DFT results

| Crystal | Symmetry | Method | net spin moment [Bohr magnetons per atom] |
|---|---|---|---|
| Y6MnBi2 | P-62m, hexagonal | DFT (r2SCAN) | 0.1 |